Task: estimate the PBEsol result for ZnCa3O4 (No. 65).
Answer: formation energy from the elements -2.6 eV atom⁻¹

Q: What does PET-OMat-S (machine-learned potential) give for GaAgCoSe2S (No. 1) (remark: not the ground state)?
A: The lowest zone-center optical phonon frequency (negative if imaginary) is 40.41 cm-1.

Task: estimate the PET-OMat-S (machine-learned potential) result for CdPtMg2Sr (No. 107).
Answer: lowest zone-center optical phonon frequency (negative if imaginary) 64.32 cm-1

Q: What does rev-vdW-DF2 give for W3Ta (No. 71)?
A: The formation energy from the elements is -0.1 eV atom⁻¹.

Task: estimate the r²SCAN result for SnZrO4 (No. 119).
Answer: lowest zone-center optical phonon frequency (negative if imaginary) 145.8 cm-1, average κ_L at 300 K 19.12 W/m-K, κ_ph(300 K) perpendicular to the c axis 22.79 W/m-K and κ_l,avg (300 K, no isotope scattering) 19.44 W/m-K

Task: estimate the PBEsol result for CsKCdS2 (P3m1) (remark: doubtful: the cell is unstable against strain in DFT).
Answer: C11 -156.9 GPa, C12 220.2 GPa, C13 14.18 GPa, C33 32.65 GPa and C44 -26.81 GPa

Q: What does PBEsol give for CaSr2BaSe4 (No. 65) (under biaxial strain of +1.5% in the (010) plane) (remark: without LO-TO splitting)?
A: The highest-frequency Γ mode without LO–TO splitting is 188 cm-1.

Q: What does PET-OMAD-S+D3(BJ) (machine-learned potential) give for BaSrTi2O6 (Fm-3m)?
A: The highest Γ-point phonon frequency of the simulation cell is 800.1 cm-1.